Simulation summary

## Ga6AlPSb6 (space group Imm2)
r2SCAN+D3(BJ)-ATM results
cell volume per atom: 27.1 Å3/atom

## ordered Fe₅Al₀.₅Ga₂.₅ (space group Immm, No. 71)
WC results
net magnetic moment μ: 1.22 μ_B/atom